With DFT-r2SCAN, we obtain for interstitial B at the coincidence interface of IrAl(110) with Ta-terminated WC-type TaN(0001) (1 solute per 1.14 nm², 9:16 surface unit cell match, twist angle 5.9°, TaN strain -0.4% and -4.2%) (remark: this method missed its lab check; an idealized interface, with no sites tried inside the TaN; the host has moments that may be an artifact; the conductor would break within itself first) a Rice-Wang ΔW_sep per solute, solute retained on the cleaved IrAl surface (< 0 embrittling) of -0.11 eV and a change in Griffith work of interfacial separation due to the solute, per unit area, solute on the IrAl free surface after cleavage of -0.02 J m-2.